Calculated properties

Na2NiIrH6 (space group Fm-3m), element: H by PET-OMat, harmonic, on a structure that the potential relaxed and DFT didn't → MLIP-predicted per-axis RMS thermal displacement of H atoms at 0 K 0.1453 angstrom, MLIP-predicted per-axis RMS thermal displacement of H atoms at 298 K 0.161 angstrom